{"formula": "ordered Cs0.5Rb0.5CuBr0.5Cl1.5", "sg": "Cm, no. 8", "xc": "DFT-PBEsol", "total (electronic + ionic) dielectric constant": 7.9}
{"formula": "NaScAg2Cl6", "sg": "R3, no. 146", "case": "(0001) biaxial strain, ε = -0.75%", "xc": "DFT-PBEsol", "total (electronic + ionic) dielectric constant": 9.8}